Simulation summary

Re at the Σ5 (310)/[001] symmetric tilt GB in body-centred cubic Mo, 0.78 nm² per solute atom / PBEsol (remark: only its sign in r2SCAN was checked against measurements) / Rice-Wang ΔW_sep per solute, no solute migration to a better surface site after cleavage (< 0 embrittling): 0.21 eV